Within DFT (r2SCAN), the S(Si)-N(i) associate in diamond cubic Si (charge +1, Cs symmetry, local vibrational mode: the highest of 3) is found to have a harmonic wavenumber of 1046 1/cm, a harmonic vibrational frequency (64-site supercell, single k-point) of 1057 1/cm and a harmonic wavenumber after ¹⁴N → ¹⁵N isotopic substitution at the defect N atom of 1017 1/cm. substitutional N on an O site with added H near the amorphous HfO2/amorphous InGaZn4O7 interface (2.7 Å from interface 1 on the amorphous InGaZn4O7 side) was studied in DFT (r2SCAN) (remark: one site in one model; includes a wider rearrangement of the stack; the passivant doesn't stay bonded at the defect; its depth differs with its charge; not checked against measurements), where its binding energy of H relative to a free H atom (positive if bound), charge state +3 before and after binding equals 3.42 eV and its binding energy of H relative to a free H atom (positive if bound), charge state +2 before and after binding equals 2.76 eV. Within hybrid DFT (HSE06), the B(Ga)-B(Ga) associate in wurtzite GaN [P63mc, no. 186] (most stable configuration of each charge state) (remark: the pair may not be bound; not checked against measurements) is found to have a lowest principal value of the force dipole tensor at defect charge q = 0 (positive when it dilates the crystal) of -33.7 eV, a middle principal value of the elastic dipole tensor Pij at q = 0 (positive = expands the crystal) of -32.9 eV and a largest eigenvalue of the defect force-dipole tensor at charge 0 (positive when the defect expands the lattice) of -31.7 eV. Within optB88-vdW//rev-vdW-DF2, C6H6 on Rh(111) (remark: the same calculation in rev-vdW-DF2 missed its lab check on binding energies; some starts fell apart, so it may be short-lived) is found to have a harmonic ΔG_ads at 200 °C, 10 Pa of -0.93 eV, a harmonic ΔG_ads at 300 °C, 10 Pa of -0.65 eV and a harmonic ΔG_ads at 400 °C, 10 Pa of -0.39 eV. Within HSE06 on r2SCAN geometries, an O atom (bonded to 3 In and 1 Zn at 2.06 to 2.36 Å) in amorphous indium-zinc oxide (1:1 In:Zn) (pristine structure from quench run 2) (remark: such values missed their lab check; a learned potential made the glass) is found to have a ¹⁷O C_Q of 1.90 MHz. Within DFT (LDA), wurtzite AlN co-doped with Sr (12.5% of cation sites) and Si (12.5% of cation sites) (σ = 0, single SQS configuration, Al36Sr6Si6N48) (remark: the same calculation in r2SCAN+rVV10 missed its lab check) is found to have an ion-clamped dielectric constant perpendicular to c of 4.95 and an ε∞,∥ of 5.02. A vacant Al lattice site in sapphire (Al2O3) (q = -3, defect density 1×10²⁰ cm⁻³, RTA at 300 K, without phonon-carrier scattering) was studied in HSE06 (partly with r2SCAN force constants) + T-matrix and Boltzmann transport (remark: the same calculation in r2SCAN missed its lab check on dopants that give free carriers; the defect's scattering is probably a little low; the change in the bonds probably reaches beyond the atoms calculated; a lower structure may have been missed; this charge state may not be the stable one), where its frequency below which phonons carry 50% of the heat equals 3.9 THz and its phonon MFP Λ at κ_cum/κL = 50% equals 61 nm. Within r2SCAN+rVV10, the reaction ZnEt2 → C4H9Zn* + H* (by C-H scission, on the surface's metal atoms; ZnEt2 = diethylzinc) on bare TiN(100) (1.16 nm² cell) (remark: not checked against measurements) is found to have a reaction energy to the adsorbed products, relative to the separated reactants of -0.32 eV. Within LAK on r2SCAN geometries, a Zn atom (bonded to 4 O; 2.56 Å from the defect) at interstitial H (charge +1; as a hydroxyl; nearest metals Zn at 2.5 Å, Zn at 2.5 Å, Zn at 2.6 Å, Zn at 2.6 Å and Zn at 2.6 Å) in amorphous indium-zinc oxide (1:3 In:Zn) (remark: such values missed their lab check; a learned potential made the glass; includes a lasting rearrangement of the glass; the sign means little, as η is near 1) is found to have a ⁶⁷Zn quadrupole coupling constant (C_Q) of -11.0 MHz. BuSH adsorbed on α-cristobalite SiO2(101) with 2.4 OSiMe3 and 2.4 OH per nm² (coverage 0.61 per nm², intact) was studied in r2SCAN+rVV10 (remark: distant slab atoms move, so it may depend on the cell's size; one of several forms of this termination), where its deformation energy of the surface equals 0.19 eV, its E_def(adsorbate) equals 0.01 eV, its E_int between the deformed adsorbate and surface equals -0.79 eV and its nonlocal correlation contribution to the adsorption energy (dispersion) equals -0.45 eV. An O atom (bonded to C, and to Ir of the surface) of intact adsorbed HCOOH on Ir(111), with a quarter layer of O in fcc hollows (2×2) (coverage 0.98 per nm²) was studied in r2SCAN ΔSCF on r2SCAN+rVV10 geometries (remark: not checked against measurements), where its O 1s binding energy shift relative to O bonded to C in gas-phase HCOOH (work function of the adsorbate-free surface added) equals -1.01 eV, its O 1s XPS shift due to initial-state effects, relative to C-bound O in HCOOH vapor, after adding the work function of the surface without adsorbate equals 2.23 eV and its final-state contribution to the O 1s core-level shift relative to O bonded to C in gas-phase HCOOH, with the work function of the adsorbate-free surface added equals -3.24 eV. Substitutional Y on the Ta site at the maximum of the generalized stacking fault energy (GSFE) curve for 1/2[1-11] slip on the (110) plane in Ta [Im-3m, no. 229] was studied in PBEsol on r2SCAN geometries (remark: not checked against measurements), where its E_seg at the site nearest the fault plane, negative for binding equals -0.535 eV. an isolated slab with 8 metal-atom layers built from bulk ferroelectric Pca21 Hf0.5Zr0.5O2 in the (101) orientation ([001] polar axis, Hf and Zr on alternating atomic planes, coverage per 37 Å² of 1 OH⁻ (positive face) and 1 H⁺ (negative face)) was studied in r2SCAN+rVV10 (remark: not checked against measurements), where its interplanar spacing of cation planes 7 and 8, indexed from the surface the polarization points toward equals 1.631 Å. Si substituting for Sc at the coincidence interface of Al3Sc(111) with N-terminated TiN(111) (on the most loosely packed Sc site, 0.87 nm²/solute, 1:4 matched surface cells, rotated 0°, TiN strained by -3.4%/-3.4%) was studied in DFT (r2SCAN) (remark: not checked against measurements; an idealized interface, with no sites tried inside the TiN), where its bulk-to-segregation-site energy difference for the solute, substitutional in bulk Al3Sc as reference (negative = exothermic segregation) equals -0.79 eV. Within rev-vdW-DF2, the reaction Ni(CH2CHCH2)(Cp)* → Ni(CH2CHCH2)* + (Cp)* on Ni(111) (remark: this method missed its lab check; the saddle is mainly another motion than the bond's breaking) is found to have an activation barrier relative to the adsorbed reactant of 0.47 eV and a transition-state energy relative to the gas-phase reactant of -0.61 eV. a Ga dangling bond (backed by three N) with Si in place of the Ga near the interface of Si3N4 on the polar faces of GaN (0.6 Å deep in GaN, interface 1, Ga-face (0001) GaN/Si3N4) was studied in hybrid DFT (HSE06) (remark: one site in one model; shallow levels aren't counted; the defect moves or rebonds away from this site; a nearby site is lower; its depth differs with its charge), where its energetically favoured charge state with EF at the top of the GaN valence band equals 2 e and its most stable defect charge when the Fermi energy is at the bottom of the GaN conduction band equals 0.00 e. AlB2-type LuB2 [P6/mmm] (r2SCAN structure) was studied in DFT-PBEsol, where its areal ballistic conductance for transport normal to the (0001) plane equals 0.649 ×10¹⁵ S/m², its areal ballistic conductance for transport normal to the (10-10) plane equals 0.753 ×10¹⁵ S/m², its areal ballistic conductance for transport normal to the (11-20) plane equals 0.750 ×10¹⁵ S/m² and its areal ballistic conductance for transport normal to the (10-11) plane equals 0.741 ×10¹⁵ S/m². the third transition state in the aqueous cleavage of the Si-F bond of Si(OH)F2-F by acid hydrolysis with H3O⁺ (3 further explicit waters, etchant at 1 mol/L, associative path; at this point: Si-F breaks and H transfer) was studied in B3LYP-D4/C-PCM, where its distance between the central Si and the leaving F equals 2.253 Å and its imag. freq. (abs. value) equals 233 1/cm. Within DFT-PBEsol, migration of the Al interstitial in argutite (GeO2) (path: the lowest for long-range travel along one line, charge +3) (remark: not checked against measurements) is found to have a ΔP_iso, saddle minus orientation-averaged ground state, positive when expanding the crystal of 2.5 eV. Mo diffusion via vacancies in Ta4N3 [I4/mmm, no. 139] (ordered alloy, substitutional on the Ta site, paired with a Ta vacancy) was studied in PBEsol on r2SCAN geometries (remark: the same calculation in r2SCAN missed its lab check), where its Ea for diffusion at constant cv equals 4.62 eV. Within hybrid DFT (HSE06), Mn on Hf's site in monoclinic HfO2 [P21/c] (charge -1, spin 2, about C1 symmetry, nucleus: Hf with 7 O at 2.04 to 2.25 Å, 3.1 Å from the atom with the most spin) is found to have a N↑ − N↓ in the atom's Voronoi cell of 0.003 electrons and a d-orbital spin population in the atom's PAW sphere of 0.002 electrons. Within hybrid DFT (HSE06), the point defect Mn(Si) in 4H-SiC (hexagonal Si site, spin moment 4 μB in charge state -1 and 5 μB in charge state -2) (remark: such barriers missed their lab check, and real ones can be far lower) is found to have a classical electron capture barrier at charge -1 from the configuration coordinate diagram of 0.29 eV, a Marcus activation energy for electron capture by the defect in charge state -1 of 0.34 eV and a Marcus-theory energy barrier to hole capture, initial charge -2 of 2.12 eV. Within PBE0-D3(BJ)/SMD//B3LYP-D4 with no outer waters, the aqueous equilibrium [Ni(H2O)6]²⁺ + C6H12NO4⁻ ⇌ [Ni(C6H12NO4)(H2O)2]⁺ + 4 H2O (ligand, in any protonation state: bicinate) (remark: the same calculation in ωB97M-V/SMD missed its lab check; the method's mean absolute error on like measurements is 8.8 log units) is found to have a common logarithm of the equilibrium binding constant at 25 °C of 18.2. the gas-phase reaction WOF2 → WF2 + O was studied in a collision-limit estimate on ωB97M-V//PBE0-D3(BJ) with Lindemann falloff (remark: not checked against measurements; unsure, as CCSD(T) disagrees; spin-orbit coupling is treated only roughly; a ground state's spin is unsure), where its common logarithm of an upper bound to k in s⁻¹ at 300 °C, N2 bath gas at 100 Pa equals -49.8.